First-principles data

Calculations on Si-Si bond cleavage in Si(SiH$_3$)(OH)$_2$-SiH$_3$ (a cluster model of silicon) by NH$_3$ in aqueous solution (1 M etchant, 3 more waters treated explicitly, associative channel) with r2SCAN-D4/SMD//B3LYP-D4 (remark: this method missed its lab check) yield a Gibbs energy of the product complex relative to the separated reactants (25 °C) of -52.7 kJ/mol. Calculations on the aqueous cleavage of the Si-O bond of Si(OH)2F-OSi(OH)3 (a cluster model of SiO2) by H3PO4 with H3O⁺ (3 further explicit waters, etchant at 1 mol/L, its parts already together, associative path) with ωB97M-V/C-PCM//B3LYP-D4 (remark: this method missed its lab check) yield a Gibbs energy of the product complex relative to the separated reactants (25 °C) of 29.8 kJ/mol. Calculations on the Si–Si bond-breaking reaction of NH$_4$⁺/F⁻ with Si(SiH$_3$)(OH)$_2$-SiH$_3$, a cluster model for silicon, in water (extra explicit H2O: 3, etchant: 1 mol/L, preassociated, mechanism: associative) with LC-ωPBE-D3(BJ)/SMD//B3LYP-D4 (remark: this method missed its lab check) yield a Gibbs energy of the product complex relative to the separated reactants (25 °C) of -75.1 kJ/mol. With LC-ωPBE-D3(BJ)/SMD//B3LYP-D4, we obtain for the aqueous cleavage of the Hf-O bond of Hf(OH)3-OZr(OH)3 (a cluster model of doped or mixed HfO2) by HF with H3O⁺ (3 further explicit waters, etchant at 1 mol/L, its parts already together, a path on which the metal first binds the new group) (remark: this method missed its lab check; includes the metal's uptake of water; the metal may hold too few waters; forms with a further bridge, which can be much lower, were left out) a Gibbs energy of the product complex relative to the separated reactants (25 °C) of -173.6 kJ/mol. Calculations on the aqueous cleavage of the Si-Si bond of Si(OH)3-SiH3 (a cluster model of silicon) by OH⁻ (2 further explicit waters, etchant at 1 mol/L, associative path) with PBE0-D3(BJ)/SMD//B3LYP-D4 (remark: this method missed its lab check) yield a Gibbs energy of the product complex relative to the separated reactants (25 °C) of -106.9 kJ/mol. Calculations on the aqueous cleavage of the P-O bond of PH(O)(OCH2CH3)-OCH2CH3 by acid hydrolysis with H3O⁺ (3 further explicit waters, etchant at 1 mol/L, associative path) with ωB97M-V/SMD//B3LYP-D4 (remark: this method missed its lab check; a structure keeps a stray imaginary mode; probably too high, as the hydronium must stay beside the bond) yield a Gibbs energy of the product complex relative to the separated reactants (25 °C) of 16.7 kJ/mol. Calculations on the aqueous cleavage of the Si-N bond of Si(NH2)2F-NHSiH3 (a cluster model of silicon nitride) by HF2⁻ with NH4⁺ (3 further explicit waters, etchant at 1 mol/L, its parts already together, associative path) with PBE0-D3(BJ)/SMD//B3LYP-D4 (remark: this method missed its lab check) yield a Gibbs energy of the product complex relative to the separated reactants (25 °C) of -92.6 kJ/mol. With LC-ωPBE-D3(BJ)/SMD//B3LYP-D4, we obtain for the aqueous cleavage of the Si-O bond of Si(OH)3-OCH3 (a cluster model of deposited SiO2) by water (pure water, 3 explicit water molecules added, via the associative pathway) (remark: this method missed its lab check) a Gibbs energy of the product complex relative to the separated reactants (25 °C) of 12.1 kJ/mol. Calculations on aqueous-phase rupture of the Ge–Si linkage in Ge(SiH$_3$)(OH)$_2$-SiH$_3$, a cluster mimicking SiGe, by OH⁻ in the presence of N(CH$_3$)$_4$⁺ (extra explicit H2O: 3, etchant: 1 mol/L, preassociated, mechanism: associative) with LC-ωPBE-D3(BJ)/SMD//B3LYP-D4 (remark: this method missed its lab check) yield a Gibbs energy of the product complex relative to the separated reactants (25 °C) of -18.0 kJ/mol. With ωB97M-V/C-PCM//B3LYP-D4, we obtain for Si-Si bond cleavage in Si(OH)$_3$-SiH$_3$ (a cluster model of silicon) by HF in aqueous solution (1 M etchant, 4 more waters treated explicitly, associative channel) (remark: this method missed its lab check) a Gibbs energy of the product complex relative to the separated reactants (25 °C) of -115.7 kJ/mol. Calculations on the aqueous cleavage of the Si-O bond of Si(OPO(OH)2)(OSiH3)2-OSiH3 (a cluster model of SiO2) by water (helped by H3PO4) (1 M etchant, 3 more waters treated explicitly, associative channel) with r2SCAN-D4/SMD//B3LYP-D4 (remark: this method missed its lab check) yield a Gibbs energy of the product complex relative to the separated reactants (25 °C) of 1.1 kJ/mol. Calculations on the aqueous cleavage of the Si-O bond of Si(OH)2F-OSi(OH)3 (a cluster model of SiO2) by water (helped by acetic acid) (1 M etchant, 3 more waters treated explicitly, associative channel) with r2SCAN-D4/SMD//B3LYP-D4 (remark: this method missed its lab check) yield a Gibbs energy of the product complex relative to the separated reactants (25 °C) of 12.1 kJ/mol. Calculations on water attack on the SiN_x model cluster Si(NH$_2$)$_2$F-NH$_2$ in the aqueous phase with rupture of the Si–N bond (pure water, 3 explicit water molecules added, via the associative pathway) with LC-ωPBE-D3(BJ)/SMD//B3LYP-D4 (remark: this method missed its lab check) yield a Gibbs energy of the product complex relative to the separated reactants (25 °C) of -70.4 kJ/mol. With LC-ωPBE-D3(BJ)/SMD//B3LYP-D4, we obtain for the aqueous cleavage of the Si-N bond of Si(OPO(OH)2)(OH)2-NHSiH3 (a cluster model of nitride in phosphoric acid) by HF2⁻ (1 M etchant, 3 more waters treated explicitly, associative channel) (remark: this method missed its lab check) a Gibbs energy of the product complex relative to the separated reactants (25 °C) of -69.5 kJ/mol. With PBE0-D3(BJ)/SMD//B3LYP-D4, we obtain for the aqueous cleavage of the Si-N bond of Si(OH)2-NH in the ring Si(OH)2NH(SiH2NH)3 (a cluster model of silicon nitride) by water (helped by H3PO4) (3 further explicit waters, etchant at 1 mol/L, associative path) (remark: this method missed its lab check) a Gibbs energy of the product complex relative to the separated reactants (25 °C) of -24.4 kJ/mol. With LC-ωPBE-D3(BJ)/SMD//B3LYP-D4, we obtain for the aqueous oxidation of the Ge-Si bond of Ge(OSiH3)3-SiH3 (a cluster model of SiGe under its native oxide) by HO2⁻ (3 further explicit waters, etchant at 1 mol/L, multistep oxidation) (remark: this method missed its lab check) a Gibbs energy of the product complex relative to the separated reactants (25 °C) of -466.2 kJ/mol. With ωB97M-V/SMD//B3LYP-D4, we obtain for the aqueous cleavage of the Sb-O bond of Sb(OH)2-OSb(OH)2 (a cluster model of the native oxide of a III-V compound of Sb) by water (pure water, 3 explicit water molecules added, via the associative pathway) (remark: this method missed its lab check) a Gibbs energy of the product complex relative to the separated reactants (25 °C) of 19.7 kJ/mol. With LC-ωPBE-D3(BJ)/SMD//B3LYP-D4, we obtain for the aqueous cleavage of the Si-N bond of Si(NHSiH3)3-NH2 (a cluster model of silicon nitride) by H3PO4 (3 further explicit waters, etchant at 1 mol/L, associative path) (remark: this method missed its lab check) a Gibbs energy of the product complex relative to the separated reactants (25 °C) of -85.2 kJ/mol. Calculations on HBr-induced splitting of InCl$_2$(H$_2$O)-AsH$_2$ (InAs model cluster) at its In–As bond under aqueous conditions (with 3 extra waters treated explicitly, 1 mol L⁻¹ preassembled etchant, metal first coordinates the incoming group) with ωB97M-V/SMD//B3LYP-D4 (remark: this method missed its lab check; includes the metal's uptake of water; the metal may hold too few waters) yield a Gibbs energy of the product complex relative to the separated reactants (25 °C) of -13.7 kJ/mol. Calculations on the cleavage of the Hf–O bond by aqueous F⁻ in the Hf(OH)$_3$-OHf(OH)$_3$ cluster model of HfO$_2$ (1 further explicit water, etchant at 1 mol/L, a path on which the metal first binds the new group) with LC-ωPBE-D3(BJ)/SMD//B3LYP-D4 (remark: this method missed its lab check; includes the metal's uptake of water; the metal may hold too few waters; with so few waters the separated reactants lie too high, so the etchant seems too reactive; forms with a further bridge, which can be much lower, were left out) yield a Gibbs energy of the product complex relative to the separated reactants (25 °C) of -43.9 kJ/mol. With DLPNO-CCSD(T)/CBS//B3LYP-D4 plus ωB97M-V/SMD solvation, we obtain for the wet-etch step in which aqueous NH$_2$O⁻ breaks the Si-O bond of the SiO$_2$ cluster model Si(OH)F$_2$-OSiH$_3$ (1 M etchant, 3 more waters treated explicitly, associative channel) (remark: this method missed its lab check) a Gibbs energy of the product complex relative to the separated reactants (25 °C) of -33.8 kJ/mol. Calculations on the aqueous cleavage of the Ge-O bond of Ge(OH)2F-OSiH3 (a cluster model of SiGe's oxide) by H2O2 (keeping its O-O bond) (1 M etchant, 3 more waters treated explicitly, associative channel) with PBE0-D3(BJ)/SMD//B3LYP-D4 (remark: this method missed its lab check) yield a Gibbs energy of the product complex relative to the separated reactants (25 °C) of 35.8 kJ/mol. With DLPNO-CCSD(T)/CBS//B3LYP-D4 plus ωB97M-V/SMD solvation, we obtain for Si–F bond cleavage in Si(OH)F$_2$-F via acid hydrolysis with H$_3$O⁺ in water (1 M etchant, 3 more waters treated explicitly, associative channel) (remark: this method missed its lab check; probably too high, as the hydronium must stay beside the bond) a Gibbs energy of the product complex relative to the separated reactants (25 °C) of 67.8 kJ/mol. Calculations on the aqueous cleavage of the Si-Si bond of Si(SiH3)F2-SiH3 (a cluster model of silicon) by HF2⁻ (3 further explicit waters, etchant at 1 mol/L, associative path) with ωB97M-V/SMD//B3LYP-D4 (remark: this method missed its lab check) yield a Gibbs energy of the product complex relative to the separated reactants (25 °C) of -145.4 kJ/mol.